Calculated properties

According to r²SCAN + spin-orbit coupling, CsFe(CN)₃ (space group Fm3̄m) has a split-off energy Δso of 0.076 eV, a spin-splitting energy ΔE (VB) of 0.00 meV, a valence-band spin-splitting constant of 0.00 eV Å, a spin splitting of the conduction band of 0.00 meV and a linear spin-splitting coefficient of the conduction band of 0.00 eV Å.

According to r²SCAN + spin-orbit coupling, ordered Cd₀.₂₅Zn₀.₇₅Se (space group P4̄m2) has a split-off energy Δso of 0.36 eV, a spin-splitting energy ΔE (VB) of 0.00 meV and a spin splitting of the conduction band of 0.00 meV.